DFT results

| Formula | System | Theory | Remark | Result |
|---|---|---|---|---|
| the gas-phase reaction ZnMe(nPr) → ZnHMe + propene | - | CCSD(T)//PBE0-D3(BJ) | not checked against measurements | ΔH(298 K) of reaction 99.1 kJ/mol |
| elementary step Ir(cyclo[C(CHCH3)CHCHCHCH])(COD)* → Ir(COD)* + cyclo[C(CHCH3)CHCHCHCH]* over Ir(111) | cod: 1,5-cyclooctadiene | RPBE//rev-vdW-DF2 | - | barrier height from the adsorbed reactant to the transition state 0.27 eV |
| amorphous Ga-Zn-O with Ga:Zn = 1:2 | O atom (neighbours Zn at 1.92 Å (which has 4 O), Zn at 1.96 Å (5 O), Zn at 1.97 Å (4 O), Ga at 2.21 Å (4 O); 2.95 Å from the defect) at an O vacancy (charge +1; the missing O was bonded to 1 Ga and 2 Zn; nearest metals Ga at 1.7 Å, Zn at 1.9 Å, Zn at 2.3 Å, Ga at 3.0 Å and Ga at 3.5 Å) | DFT (r2SCAN) | not checked against measurements; a learned potential made the glass; this form is never the stable one in HSE06 | oxygen-17 isotropic hyperfine coupling (HFC) -54.7 MHz; ¹⁷O HFC tensor principal value of least magnitude -43.8 MHz; intermediate-magnitude principal value of the ¹⁷O hyperfine tensor -44.0 MHz; largest-magnitude principal value of the ¹⁷O hyperfine tensor -76.2 MHz |
| gaseous Al(iPr)Cl | name: chloro(isopropyl)aluminium | ωB97X-D3(BJ) | - | Hirshfeld charge q(Al) 0.38 e; Hirshfeld charge q(iPr) -0.14 e; Hirshfeld charge q(Cl) -0.23 e; spin population (Hirshfeld) of the aluminum atom 0.74; Hirshfeld spin population on the isopropyl ligand 0.19; spin population (Hirshfeld) of the chlorine atom 0.07 |